We ran r2SCAN on tetragonal Dy2CO(105) surface [No. 141] and found that its workfunction is 2.59 eV.
When tetragonal CaZr2Ir2(110) surface [No. 139] is calculated with r2SCAN, the workfunction is 3.61 eV.
We ran r2SCAN on orthorhombic InV2O5(100) surface [No. 63] and found that its workfunction is 4.16 eV.
We ran r2SCAN on cubic Ta3Sb(310) surface [No. 223] and found that its workfunction is 3.99 eV.
We ran r2SCAN on the (10-14) surface of Sc2SiS [R-3m] and found that its workfunction is 4.06 eV.
When hexagonal Hf2Sn(21-30) surface [No. 194] is calculated with r2SCAN+rVV10, the workfunction is 4.05 eV.
We ran r2SCAN on monoclinic Sc3ReO(100) surface [No. 12] and found that its workfunction is 3.46 eV.
When orthorhombic Zr6MnZn5(012) surface [No. 71] (spin polarisation off) is calculated with r2SCAN, the workfunction is 3.62 eV.
We ran r2SCAN on tetragonal RuRh8(301) surface [No. 139] and found that its workfunction is 5.13 eV.
When the (201) surface of Y3TiN4 [Cmmm] is calculated with r2SCAN, the workfunction is 1.92 eV.
We ran r2SCAN on the (10-12) surface of Ti3C2P [P63/mmc] and found that its workfunction is 3.46 eV.
We ran r2SCAN on hexagonal TmMn6Si6(10-11) surface [No. 191] and found that its workfunction is 4.63 eV.